LaMgGe (P4/nmm) by r²SCAN => heat of formation -0.71 eV/atom
SrNi3Si2 (P6_3/mmc) by r²SCAN => heat of formation -0.55 eV/atom
Hf2Al3Si2 (C2/m) by r²SCAN => heat of formation -0.42 eV/atom
CsTlTe2Se4 (I-42m) by r2SCAN+rVV10 => heat of formation -0.37 eV/atom
Ti(HPO3)2 (P-3) by r2SCAN+U+rVV10 => heat of formation -2.19 eV/atom
Ca4Pt4Ge3 (C2/c) by r²SCAN => heat of formation -1.02 eV/atom
BaSr4In (P4/mmm) by r²SCAN => heat of formation -0.20 eV/atom
Al2BiAs (I-42d) by r2SCAN+rVV10 => heat of formation -0.26 eV/atom
PbIn2I8 (C2/m) by r2SCAN+rVV10 => heat of formation -0.62 eV/atom
CrSbS2 (R-3m) by r²SCAN => heat of formation -0.68 eV/atom
K2CmF6 (Immm) by r²SCAN => heat of formation -3.38 eV/atom
KFeAuI5 (C2/c) by r2SCAN+U+rVV10 => heat of formation -0.53 eV/atom
SrCr4S7 (P2_1) by r²SCAN => heat of formation -1.25 eV/atom
LiCu3S2 (Ibam) by r²SCAN => heat of formation -0.49 eV/atom
strontium magnesium tetrafluoride (P2_1/c) by r²SCAN => heat of formation -4.01 eV/atom
Cu2MnSnTe2S2 (C2) by r²SCAN => heat of formation -0.41 eV/atom